Simulation summary

r²SCAN gives Pt6B (C2/c) a bulk modulus K of 248 GPa.

r²SCAN predicts that Ce4Rh12Si (Im-3m, no. 229) has a ΔEf of -0.75 eV per atom.

r2SCAN with spin–orbit coupling predicts that C44H26 (P-1, no. 2) has a spin-orbit-induced spin splitting in the valence band of 0.00 meV, a valence-band linear Rashba/Dresselhaus spin-splitting coefficient of 0.00 eV Å, a SOC-induced conduction-band spin splitting of 0.00 meV and a spin-splitting coefficient α for conduction electrons of 0.00 eV Å.

HSE predicts that FeGa2Se4 (I-4, no. 82) has a calculated minimum direct band gap of 2.68 eV.

r²SCAN predicts that monoclinic V6C5 (C2/m) has a G of 185 GPa, an E-modulus of 444 GPa, a Poisson ratio of 0.20, a density ρ of 5.70 g cm⁻³, a hydrostatic bulk modulus of 248 GPa and an A^U of 0.04.

r²SCAN gives PdIn8Sn2 (C2/m, no. 12) a ΔEf of -0.08 eV per atom.

r²SCAN gives CaAlGe (P63/mmc, no. 194) an elastic constant C11 of 132 GPa, an elastic constant C12 of 47.8 GPa, an elastic constant C13 of 29.4 GPa, an elastic constant C33 of 57.5 GPa and an elastic constant C44 of 45.9 GPa.

r²SCAN predicts that Gd3InN (Pm-3m, no. 221) has a D(EF) of 0.31 per eV per atom.

r2SCAN+U predicts that TlAcMn2O6 (Imm2, no. 44) has a Tl-site Vzz of -11.0 ×10²¹ V/m², a thallium electric field gradient (EFG) asymmetry parameter of 0.23, a Mn-site Vzz of -0.08 ×10²¹ V/m², a manganese electric field gradient (EFG) asymmetry parameter of 0.78, a magnitude of CQ(Mn) of 0.602 MHz and a position of the highest-frequency peak in the manganese NQR spectrum of 0.165 MHz.

r²SCAN predicts that Fe5NiPt2 (Pbam, no. 55) has a net magnetic moment μ of 2.05 μ_B/atom.

r2SCAN+rVV10 predicts that C15H16BrNO5 (P-1, no. 2) has an E_above_hull of 335 meV per atom, an E_coh of 4.76 eV per atom and a density ρ of 1.64 g cm⁻³.

r²SCAN predicts that Rb4Ca3H10 (I4/mmm, no. 139) has an electron density-of-states effective mass of 2.4 m_e, an effective density of states in the conduction band at 300 K of 9.5e+19 per cm³, a splitting between the lowest and second-lowest conduction bands of 0.38 eV, a valence-band hole effective mass of 4.4 m_e, a hole DOS mass mdh of 7.3 m_e and a 300 K effective density of valence-band states NV of 4.9e+20 per cm³.

r2SCAN+rVV10 predicts that TlCoUSe3 (Cmcm, no. 63) has a per-atom electron population of the occupied Tl(6s) states of 1.9, an occupied Tl 6s band centre relative to the VBM of -5.01 eV, a per-atom electron population of the occupied Tl(6p) states of 0.9, a per-atom electron population of the occupied Co(3d) states of 7.6, an occupied Co 3d band centre relative to the VBM of -2.01 eV and a per-atom electron population of the occupied U(6d) states of 2.5.

r²SCAN gives HfNi9Al2 (P4/mmm, no. 123) an elastic constant C11 of 291 GPa, an elastic constant C12 of 149 GPa, an elastic constant C13 of 164 GPa, an elastic constant C33 of 270 GPa, an elastic constant C44 of 138 GPa and an elastic constant C66 of 130 GPa.

r2SCAN+rVV10 predicts that KDy(C2O4)(SO4)·H2O (P21/c, no. 14) (remark: 4f levels left out) has an E_above_hull of 14 meV per atom and a density ρ of 3.68 g cm⁻³.

r2SCAN+rVV10 shifted to the HSE06 gap predicts that RbTlSnI4 (I4mm, no. 107) has a refractive index in the long-wavelength limit of 2.55, an electronic part of the relative permittivity (εel) of 6.51, a refractive index at a wavelength of 589 nm of 2.61, a long-wavelength birefringence of 0.358, an optical anisotropy Δn (589 nm) of 0.117 and a direct absorption onset at α = 1 μm⁻¹ of 1.14 eV.